optB88-vdW//rev-vdW-DF2 run on MoI4(a) → MoI3(a) + I(a) on the Si-terminated (112) face of the tetragonal polymorph of MoSi2 (remark: this method puts whole depositions too far uphill) finished: reaction energy E_rxn, non-interacting separate adsorbates = -1.79 eV
rev-vdW-DF2//r2SCAN+rVV10 run on clean (110) surface of molybdenum, reaction Mo(NtBu)2(NMe2)2 → Mo(NtBu)2(NMe2)* + NMe2* (Mo(NtBu)2(NMe2)2 = bis(tert-butylimido)bis(dimethylamido)molybdenum) at a full inhibitor layer of acetylacetone (enol) (bound by Hacac → C5H7O2* + ½ H2; 3.3 per nm²), less one molecule per cell,, cell footprint 1.54 nm² (remark: not checked against measurements; a product has no bond to the surface, and might desorb) finished: reaction energy with the products still adsorbed, referenced to the separated reactants = -0.22 eV
r2SCAN+rVV10 run on amorphous InGaZnO4 with 6.9 OH per nm², reaction SiMe3(NMe2) → SiMe3* + NMe2* (SiMe3(NMe2) = (dimethylamino)trimethylsilane), 1.16 nm² cell (remark: not checked against measurements; one patch of a glass that a learned potential made; the slab has a lower form) finished: reaction energy with the products still adsorbed, referenced to the separated reactants = -1.54 eV
optB88-vdW//rev-vdW-DF2 run on reaction Ti(N(CH3)2)2(NH3)Cl2* → Ti(N(CH3)2)2(HCl)(NH2)Cl* on N/Ti-terminated TiN(100) (remark: this method puts whole depositions too far uphill) finished: reaction energy E_rxn, non-interacting separate adsorbates = 1.44 eV